[r2SCAN] glassy Si0.45C0.22H0.33 (density 2.307 g/cm³) (remark: a learned potential made the glass): ε(0) = 11.7
[r2SCAN] amorphous Ti63Al28Ta9 oxide (remark: a learned potential made the glass): ε(0) = 22.2
[r2SCAN] amorphous Ge21Se55Te24 (remark: a learned potential made the glass): ε(0) = 12.0
[r2SCAN] In0.61Zn0.24Sn0.1Hf0.05O1.46 glass (remark: a learned potential made the glass): ε(0) = 16.4
[r2SCAN] Ti0.91Ta0.09Ox glass (remark: a learned potential made the glass): ε(0) = 32.7
[r2SCAN] Nb0.28W0.22Te0.5O2.36 glass (remark: a learned potential made the glass): ε(0) = 23.3
[r2SCAN] TiSiHfOx glass (Ti:Si:Hf = 67:21:12) (remark: a learned potential made the glass): ε(0) = 18.0
[r2SCAN] amorphous Ta56La44 oxide (remark: a learned potential made the glass): ε(0) = 20.5
[r2SCAN] indium tin oxide glass (Sn/(In+Sn) = 0.19) (remark: a learned potential made the glass): ε(0) = 15.7
[r2SCAN] Hf-Zr-O glass (cation ratio Hf:Zr = 91:9) (remark: a learned potential made the glass): ε(0) = 21.3
[r2SCAN] Sn0.59Al0.23Si0.18O1.89 glass (remark: a learned potential made the glass): ε(0) = 10.9
[r2SCAN] Si0.53Y0.25Ti0.22O1.88 glass (remark: a learned potential made the glass): ε(0) = 9.77
[r2SCAN] S0.51Si0.24Ge0.15Sb0.1 glass (remark: a learned potential made the glass): ε(0) = 9.29
[r2SCAN] Te0.4Sb0.32In0.2Ge0.08 glass (remark: a learned potential made the glass): ε(0) = 34.5
[r2SCAN] LaLuOx glass (La:Lu = 77:23) (remark: a learned potential made the glass): ε(0) = 22.5
[r2SCAN] Si0.47Na0.28B0.25O1.46 glass (remark: a learned potential made the glass): ε(0) = 4.82
[r2SCAN] Zn0.42Zr0.3In0.28O1.44 glass (remark: a learned potential made the glass): ε(0) = 17.6
[r2SCAN] silicon aluminum strontium oxynitride glass (Si0.62Al0.32Sr0.06O0.661N0.746) (remark: a learned potential made the glass): ε(0) = 8.79
[r2SCAN] amorphous Ta50Te50 oxide (remark: a learned potential made the glass): ε(0) = 21.0
[r2SCAN] La0.56Ti0.44O1.72 glass (remark: a learned potential made the glass): ε(0) = 22.9
[r2SCAN] Ge0.42Se0.29Te0.29 glass (remark: a learned potential made the glass): ε(0) = 21.4
[r2SCAN] AlLaOx glass (Al:La = 76:24) (remark: a learned potential made the glass): ε(0) = 12.7
[r2SCAN] hafnium aluminum oxynitride glass (Hf0.59Al0.41O1.563N0.155) (remark: a learned potential made the glass): ε(0) = 15.9
[r2SCAN] amorphous Si73Al27 oxynitride with 9% N (remark: a learned potential made the glass): ε(0) = 4.81